Simulation summary

Q: What does DD-r2SCANH with spin-orbit coupling give for Zr(CN2)2 (Pbcn)?
A: The difference between the lowest direct and fundamental band gaps (E_dir − E_g) in DD-r2SCANH is 0.09 eV.

Task: estimate the r2SCAN+D4 result for pilsenite (Bi4Te3).
Answer: ΔE_f -0.20 eV atom⁻¹

Q: What does DFT (r2SCAN) give for the rubidium indium tin germanide RbInSn3Ge2 (Pc)?
A: The crystal density is 5.23 g/cm³ and the atomization energy per atom is 3.05 eV atom⁻¹.

Task: estimate the G₀W₀@r2SCAN (with r2SCAN's spin-orbit coupling added) result for cubic lithium cesium molybdate.
Answer: computed minimum direct band gap (G0W0+SOC) 7.14 eV and computed G0W0+SOC direct–fundamental gap difference 0.00 eV

Task: estimate the DFT (r2SCAN) result for the bismuth telluride BiTe2 (P-3m1).
Answer: r.m.s. velocity on the Fermi surface 10.40 10⁵ m/s

Task: estimate the Boltzmann equation in r2SCAN+U result for the tin vanadium oxide SnV3O8 (P1).
Answer: relative contribution of phonon coherences to the lattice thermal conductivity at 300 K (BTE, r2SCAN+U) 4.00 % and mode-averaged phonon linewidth normalized by frequency at 300 K in r2SCAN with a Hubbard U correction 1.3 %

Task: estimate the DFT (r2SCAN) result for the (110) surface of Lu5CN4 (P4/nmm).
Answer: WF 3.48 eV

Q: What does DFT (r2SCAN) give for a (11-20)-oriented surface of praseodymium neodymium tungsten nitride PrNdW2N6 (R3)?
A: The surface energy γ is 1.47 J/m2.

Q: What does DFT (r2SCAN) give for AlBAs2 (I-42d) (temperature: 300)?
A: The phonon thermal conductivity along the c axis at 300 K from r2SCAN Boltzmann transport calculations is 81.37 W/mK.

Task: estimate the strained cells' stresses (r2SCAN+rVV10) result for α-germanium monotelluride (R3m) (temperature: 300, bands: hse06, carriers: electrons, doping: 19).
Answer: longitudinal modulus C_L as entered in AMSET 75 GPa

Q: What does r2SCAN+rVV10 give for the tantalum selenide Ta5Se8 (Pmma)?
A: The crystal density is 9.51 g/cm³, the ΔE vs. competing phases is -12 meV per atom, the atomization energy per atom is 5.78 eV atom⁻¹ and the DOS(E_F) is 0.25 per eV per atom.

Q: What does hybrid DFT (HSE06) give for Be2 C1 Ge1 N4 (I-4)?
A: The computed direct gap E_g^dir is 4.71 eV and the computed fundamental gap including spin–orbit effects is 4.70 eV.